Calculated properties

When the Ba6 N2 P1(010) surface (C2/m, #12) (slab thickness = 4.1 Å) is calculated with hybrid DFT (HSE06), the density of states within about 0.2 eV of the Fermi level is 0.427 states/eV per atom.